Simulation summary

[r²SCAN+rVV10] N2 on a Si(100)-(2×1) slab whose dimer atoms each carry one Cl, coverage 0.85 × 10¹⁴ cm⁻², molecular state (remark: not checked against measurements): adsorption energy (negative if bound) = -0.09 eV
[HSE06] zinc-blende SiC, iron incorporated on the silicon sublattice, lowest-energy structure taken separately for each charge (remark: not checked against measurements): E(0/-) - E_VBM = 0.99 eV, linear pressure coefficient of ε(0/-1) − E_VBM = 9 meV/GPa, pressure coefficient of E_C − ε(0/-1) = -11 meV/GPa